Computed values

Li2BaSnO4 in I-42m, on the lattice of Li2BaGeO4; DFT-PBEsol (remark: without LO-TO splitting); highest Γ-point phonon frequency: 642 1/cm
magnesium metaphosphate in P-31m; DFT-r2SCAN (remark: without LO-TO splitting); highest Γ-point phonon frequency: 905 1/cm
Be2Zn3S4Se in I-4m2; PBE0 (remark: without LO-TO splitting); highest Γ-point phonon frequency: 599 1/cm
chalcopyrite magnesium germanium phosphide, pressurized to 1.5 GPa; DFT-PBEsol (remark: without LO-TO splitting); highest Γ-point phonon frequency: 392 1/cm
Si5C in P3m1, at the lattice parameters of Ge5C; DFT-HSE06 (remark: without LO-TO splitting); highest Γ-point phonon frequency: 686 1/cm
alpha-titanium in P63/mmc, +1% [11-20] uniaxial strain; AM05 (remark: without LO-TO splitting); highest Γ-point phonon frequency: 196 1/cm
CsZnBiF6 in P312, biaxially strained by -0.5% in the (10-10) plane; DFT-PBEsol (remark: without LO-TO splitting); highest Γ-point phonon frequency: 428 1/cm
Pd3Zn in Pm-3m, biaxially strained by -0.75% in the (001) plane; WC (remark: without LO-TO splitting); highest Γ-point phonon frequency: 231 1/cm
MgY3N in Pm-3m; DFT-r2SCAN (remark: without LO-TO splitting); highest Γ-point phonon frequency: 330 1/cm
Zr3SeS5 in R3; optB88-vdW (remark: without LO-TO splitting); highest Γ-point phonon frequency: 317 1/cm
Ti5WIn2 in I4/mmm; DFT-PBEsol (remark: without LO-TO splitting); highest Γ-point phonon frequency: 256 1/cm
BiGaTe3 in Cmc21; rVV10 (remark: without LO-TO splitting); highest Γ-point phonon frequency: 206 1/cm
Zr3Ti6CN2 in C2/m, biaxially strained by +0.8% in the (001) plane; DFT-r2SCAN (remark: without LO-TO splitting); highest Γ-point phonon frequency: 645 1/cm
KSnFI2 in P21/m; optB88-vdW (remark: without LO-TO splitting); highest Γ-point phonon frequency: 371 1/cm
LiSc2O3H in Immm; DFT-r2SCAN (remark: without LO-TO splitting); highest Γ-point phonon frequency: 1924 1/cm
Au5Ni in P4/mmm; EAM (force field) (remark: without LO-TO splitting); highest Γ-point phonon frequency: 193 1/cm
CoNi5 in P-6m2; EAM (force field) (remark: without LO-TO splitting); highest Γ-point phonon frequency: 311 1/cm
ZnInGaS4 in I-4; DFT-PBEsol (remark: without LO-TO splitting); highest Γ-point phonon frequency: 358 1/cm
cadmium metatantalate in C2/m; PET-OMAD-S (machine-learned potential) (remark: without LO-TO splitting); highest Γ-point phonon frequency: 834 1/cm
V3Mo2 in R-3m, -1.5% [0001] uniaxial strain; DFT-PBEsol (remark: without LO-TO splitting); highest Γ-point phonon frequency: 278 1/cm
BaSn3O4 in P-62c; DFT-PBEsol (remark: without LO-TO splitting); highest Γ-point phonon frequency: 609 1/cm
AgCuCdSiTe4 in I-4, +2% biaxial strain in the (110) plane; DFT-PBEsol (remark: without LO-TO splitting); highest Γ-point phonon frequency: 335 1/cm
cubic trivanadium silicide, -2% [110] uniaxial strain; DFT-r2SCAN (remark: without LO-TO splitting); highest Γ-point phonon frequency: 369 1/cm
TaPt8 in I4/mmm, +0.8% uniaxial strain along [100]; DFT-r2SCAN (remark: without LO-TO splitting); highest Γ-point phonon frequency: 176 1/cm